First-principles data

Q: What does PBE+D3(BJ) give for BeZnSeTe (space group P3m1) ((0001) plane strained biaxially by +0.75%)?
A: The strain-induced change in total energy is 0.847 meV/atom and the average of the two in-plane principal stresses (tension taken as positive) is 1.003 GPa.

Task: estimate the HSE03 result for MnZn (space group Pm-3m).
Answer: largest local spin magnetic moment μ_spin 3.969 μ_B
Experimentally, Mn0.50Zn0.50 (alloy, β1, CsCl type, Pm-3m) has an ordered moment of 3.4 μB (for Mn, canted, total Mn moment, neutron diffraction).

Task: estimate the BLYP result for KBiO2 (space group R-3m) (on the lattice of RbBiO2).
Answer: harmonic mean of the directional hole effective masses 2.721 m_e

Task: estimate the AM05 result for manganese orthosilicate (space group Fd-3m) (remark: not the ground state; doubtful).
Answer: density of states N(E) averaged over approximately EF ± 0.4 eV 0.245 states/eV per atom and spin polarisation near the Fermi level 46.15 %

Task: estimate the GGA-PBEsol result for BeGeP2 (space group I-42d) (+1.5% uniaxial strain along [001]).
Answer: lattice parameter a 5.154 angstrom, lattice constant c 10.55 angstrom, density 3.404 g/cc, average nearest-neighbour interatomic distance 2.210 angstrom, distance from germanium to the closest atom in its first coordination shell 2.338 angstrom and maximum first-shell Ge–neighbour separation r_max 2.338 angstrom

Task: estimate the PBE+U result for EuRhTl (space group Pnma).
Answer: lattice parameter a 7.633 angstrom, b-axis lattice constant 4.417 angstrom and lattice constant c 8.697 angstrom

Q: What does GGA-PBEsol give for PbCaHf2O6 (space group P4/mmm)?
A: The lattice parameter a is 5.777 angstrom, the lattice constant c is 4.084 angstrom, the density is 8.533 g/cc, the average nearest-neighbour interatomic distance is 2.208 angstrom, the distance from calcium to the closest atom in its first coordination shell is 2.858 angstrom and the maximum first-shell Ca–neighbour separation r_max is 2.888 angstrom.

Q: What does MACE-MPA-0 (machine-learned potential) give for NaCu3O2 (space group R-3m) (external pressure of 5 GPa)?
A: The atomic volume is 13.9 A^3/atom.